Computed values

Crystal; Symmetry; Theory; Remark; CBM effective mass [m_0]
FrK2I2Cl; Cm; r²SCAN; -; 0.38
NaK₃S₄O₁₀; Pm, #6; BLYP; doubtful; 3.27